Calculated properties

With DFT (r2SCAN), we obtain for YRu3B2(11-20) [#191] a vacuum work function of 3.94 eV.
Calculations on MgCdSi2As4 [#82] with an optimally tuned hybrid (PBE-based) yield a tuned short-range exact-exchange mixing parameter of 27.1 % and a Wannier spread Ω of the orbital used for tuning of 3.28 Å².
Calculations on TaV2C [P-3m1] with DFT (r2SCAN) yield a net magnetization of 0.00 Bohr magnetons per atom.
With r²SCAN with the gap of HSE06, with independent particles, we obtain for Ga3AlN4 [Pm] a n_max at 532 nm of 2.25.
Calculations on KTa2Se4 [#6] with DFT (PBEsol) yield a bulk modulus K of 38 GPa.
Calculations on alpha-zirconium with linear response in r²SCAN yield a r2SCAN electron-phonon coupling strength of 0.54. As measured, it has an electron–phonon coupling constant of 0.41 (hcp).
With r²SCAN+rVV10, we obtain for Fe5Al6 [#71] a mass density of 5.05 g/cm3, a formation energy ΔE_cp relative to the most competing phases of 48 meV per atom, a cohesion energy of 4.47 eV per atom and a D(E_F) of 0.40 per eV per atom.
Calculations on a (0 1 0) slab of calcium metaniobate (CaNb2O6) [#60] with DFT (PBEsol) yield an ionisation energy of 7.33 eV.
Calculations on Al2Te2Se [Cc] with r²SCAN+rVV10 yield an atomic volume of 29.8 Å^3/atom.
Calculations on ilmenite-type magnesium metastannate [#148] with PBE0, of the electrons alone, at long wavelengths yield a birefringence δ of 0.084 and a real part of the refractive index of 1.850.
Calculations on Cu2InGaSeS3 [#1] with hybrid DFT (HSE06) yield a calculated smallest direct band-gap energy E_g,dir of 1.50 eV.
Calculations on AgZn2GaSe4 [#121] with hybrid DFT (HSE06) yield a calculated electronic band gap of 1.89 eV.